Calculated properties

formula  space group  case  functional  distance from Al to Ge (the 4 nearest Ge) [Å]
diamond-cubic Ge  Fd-3m  Al on Ge's site, charge -1  DFT (PBEsol)  2.45